Calculations on the Nb(Hf)-Sr(Hf) associate in monoclinic HfO2 (charge -2, spin 1/2, about C1 symmetry, nucleus: Sr with 7 O at 2.29 to 2.47 Å, part of the defect, 3.31 Å from the atom with the most spin) with DD-PBE0 on HSE06 geometries yield a ⁸⁷Sr quadrupolar coupling constant CQ of 40.2 MHz and an integrated spin magnetization in the atom's Voronoi volume of 0.000 electrons. Calculations on the Mg(Hf)-Sr(Hf) associate in HfZrO4 in Pc (polar orthorhombic phase, Hf and Zr in alternate (001) planes, charge -1, spin 1/2, about C1 symmetry, nucleus: Sr with 7 O at 2.32 to 2.49 Å, part of the defect, 3.2 Å from the atom with the most spin) with r2SCAN on HSE06 geometries (remark: this charge is never the stable one; the sign means little, as η is near 1) yield a ⁸⁷Sr quadrupolar coupling constant CQ of -60.7 MHz. With DD-PBE0 on HSE06 geometries, we obtain for Sr(Ga) in beta-Ga2O3 in C2/m (charge +1, spin 1, on the Ga site with 6 O at a mean 2.00 Å, about Cs symmetry, nucleus: Sr with 7 O at 2.25 to 2.87 Å, part of the defect, 2.39 Å from the atom with the most spin) (remark: a lower, rearranged state exists) a ⁸⁷Sr quadrupolar coupling constant CQ of -83.7 MHz and an integrated spin magnetization in the atom's Voronoi volume of 0.021 electrons. With PBEsol on HSE06 geometries, we obtain for the Sr(Zr)-Ta(Zr) associate in monoclinic ZrO2 in P21/c (charge 0, spin 1/2, about C1 symmetry, nucleus: Sr with 7 O at 2.33 to 2.47 Å, part of the defect, 2.38 Å from the atom with the most spin) (remark: this charge is never the stable one; the sign means little, as η is near 1) a ⁸⁷Sr quadrupolar coupling constant CQ of 61.8 MHz.